Computed values

Task: estimate the LAK result for CuNiRu (space group P3m1) (in the unit cell of CoNiCu).
Answer: density of states within about 0.2 eV of the Fermi level 0.977 states/eV per atom and mean Fermi velocity 3.449 10⁵ m/s

Q: What does DFT-PBEsol give for WC-type TaN ((0001) biaxial strain, ε∥ = -3%, ε⊥ = 0)?
A: The mean distance to the nearest neighbour is 2.178 Å, the shortest distance from N to its first shell of neighbours is 2.178 Å and the longest distance from N to its first shell of neighbours is 2.178 Å.

Q: What does TPSS give for Cr2HfTiN4 (space group P2/m) (remark: doubtful: it includes the strain energy of another functional's geometry)?
A: The energy of formation is -1.2 eV per atom.

Q: What does DFT-PBE give for ScAgTi2O6 (space group I-42m)?
A: The energy of formation is -2.6 eV per atom.